Cs₂NaZnF₆ (Fm-3m), (111) plane strained biaxially by -0.5% / DFT (PBEsol) / total energy per atom referenced to zero strain: 0.186 meV per atom / ⟨σ∥⟩ (tension positive): -0.379 GPa
Hf₂AuAs₄ (P-4m2) / WC / density of states within about 0.2 eV of the Fermi energy: 0.211 states/eV per atom
TiPt₂Se₃Te₃ (P31m) / HSE06+D3(BJ) / calculated lowest direct band-gap energy E_dir: 0.472 eV
PtCo₃Ni (R3m), +1.5% axial strain along [010] at fixed cross-section / DFT (PBEsol) / mean nearest-neighbor separation: 2.463 Å / minimum distance from Ni to its nearest neighbors: 2.438 Å / maximum first-shell Ni–neighbour separation r_max: 2.660 Å